DFT results

alpha-Al2O3 in R-3c, no. 167, complex of a carbon dopant on an oxygen site and a carbon dopant on an oxygen site, charge -1, spin 1/2, about C1 symmetry, nucleus: Al with 5 O at 1.87 to 2.05 Å and 1 C at 1.92 Å, 2.76 Å from the atom with the most spin by DD-PBE0 on HSE06 geometries -> quadrupole coupling eQVzz/h of ²⁷Al -10.1 MHz, net spin on the atom (in its Voronoi cell) 0.047 electrons